First-principles data

Task: estimate the HSE result for H at the O position in B4 ZnO (defect charge of +1) (remark: rough, as an atom is too loosely held to be harmonic).
Answer: radial force constant k$_{r}$ between H and each of its 3 nearest Zn neighbours -0.7 eV/Å² and H–Zn stretching force constant for the 4th nearest Zn atom -1.0 eV/Å²